hexagonal lanthanum oxide, Ag$_{i}$ migration, path: the lowest for long-range travel within one plane, charge +1 / PBEsol (remark: not checked against measurements) / lowest principal value of the saddle's elastic dipole less the ground state's orientation average (positive if it expands the crystal) 4.1 eV / middle principal value of the saddle's elastic dipole less the ground state's orientation average (positive if it expands the crystal) 4.2 eV / highest principal value of the saddle's elastic dipole less the ground state's orientation average (positive if it expands the crystal) 19.4 eV
formation of the Re(OH)$_{3}$⁺/OH⁻ ion pair in electron collisions with free Re(OH)$_{4}$ molecules / ωB97M-V//ωB97X-D3(BJ) (remark: not checked against measurements; a ground state's spin is unsure) / thermochemical threshold energy at 0 K 9.24 eV
gas-phase reaction TaI5 + H2 → TaHI4 + HI / transition-state theory on ωB97M(2)//PBE0-D3(BJ) (remark: not checked against measurements; the saddle lies below the separated products) / log10 of the rate per molecule in s⁻¹ under 100 Pa of the co-reactant (200 °C) -6.9 / log10 of the rate per molecule in s⁻¹ under 100 Pa of the co-reactant (300 °C) -5.1 / log10 of the rate per molecule in s⁻¹ under 100 Pa of the co-reactant (400 °C) -3.8
gaseous Nb(NtBu)(NEt2)⁻, doublet, anion of: (tert-butylimido)(diethylamido)niobium / r2SCAN-D4//ωB97X-D3(BJ) (remark: a ground state's spin is unsure) / electronic energy of the quartet relative to the doublet -0.10 eV
elementary step Al(CH$_{3}$)$_{2}$* + RhF$_{6}$* → Al(CH$_{3}$)$_{2}$F* + RhF$_{5}$* on Al/Rh-terminated RhAl(110) / harmonic transition-state theory on RPBE//rev-vdW-DF2 (remark: only an estimate, as no saddle converged) / log10 of the backward rate constant in s⁻¹ (300 °C, per site at unit coverages) -21.9
nickel monoaluminide (NiAl) (space group No. 221), Mn at the Ni position (Mn$_{Ni}$) / PBEsol (remark: it's magnetic in only some functionals) / local magnetic moment of the Mn defect atom along the cell's 1.55 μB
boron arsenide (BAs) (space group No. 216), Be replacing B at the coherent twin interface with (111) twin plane, polar rotation twin boundary, defect charge -1, with respect to the same defect in the bulk on the lower-energy side / HSE06 on r2SCAN geometries (VASP) (remark: not checked against measurements; uncertain by about 0.005 eV from the potential step across the fault) / site energy (1.1 Å from the fault's middle towards the anion face, in hexagonal stacking) -0.014 eV / site energy (1.7 Å from the fault's middle towards the cation face, in cubic stacking) -0.028 eV
gaseous MoO3, name: molybdenum trioxide / ωB97X-D3(BJ) / Hirshfeld charge on the Mo atom 1.13 e / Hirshfeld charge on each O atom -0.38 e
CH$_{3}$CHCH$_{3}$ adsorbate on the Ni/Si-terminated NiSi(111) facet / optB88-vdW//rev-vdW-DF2 (remark: the same calculation in rev-vdW-DF2 missed its lab check) / formation energy (against CH4(g) and H2(g)) 0.67 eV
face-centred cubic Cu(111) contact with a 2-atomic-layer hexagonal close-packed Ru(0001) interlayer, listed from the bottom up, coherent, strained by up to 6.5%, close-packed rows parallel, the two leads aligned / r2SCAN (remark: an idealized interface; a layer is distorted or partly rebuilt) / net Bader charge per area of the lower Cu 0.4 e/nm² / net Bader charge per area of the Ru -0.7 e/nm² / net Bader charge per area of the upper Cu 0.4 e/nm²
(0001) face of β-Si$_{3}$N$_{4}$ bearing 6.0 NH$_{2}$ and 6.0 NH per 100 Å², reaction N-SiH2Cl* + NH2 → N-SiHCl* + NH3 (hydrogen abstraction by a radical; following N-H* + SiH2Cl2 → N-SiH2Cl* + HCl; the grafted Si is bonded to one NH of the surface), simulation box cross-sectional area: 1.50 nm2 / transition-state theory on HSE06-D3(BJ)//r2SCAN+rVV10 (remark: not checked against measurements) / log10 of the rate of crossing the barrier in s⁻¹ (from the gas at 1 Torr, per free site, 100 °C) 4.3 / log10 of the rate of crossing the barrier in s⁻¹ (from the gas at 1 Torr, per free site, 200 °C) 4.1 / log10 of the rate of crossing the barrier in s⁻¹ (from the gas at 1 Torr, per free site, 300 °C) 4.0 / log10 of the rate of crossing the barrier in s⁻¹ (from the gas at 1 Torr, per free site, 400 °C) 3.9 / log10 of the rate constant of crossing the barrier in s⁻¹ (from the adsorbed state, 100 °C) 10.9 / log10 of the rate constant of crossing the barrier in s⁻¹ (from the adsorbed state, 200 °C) 11.1
a-SiO$_{2}$ (4.1 OH/nm²), gain peak (mostly the antisymmetric C-H stretch of CH3 bonded to Si) in the infrared difference spectrum (after less before, reacting groups only, field normal to the surface, 20 cm-1 line width) of the step O-H* + SiMe3Cl → O-SiMe2Cl* + CH4, computational cell 1.5 nm² in area / r2SCAN+rVV10 (remark: not checked against measurements; one small patch, and a learned potential made the glass; the product may have lower forms) / infrared intensity gained (per cell, as that of one line of the same height) 2.3 km/mol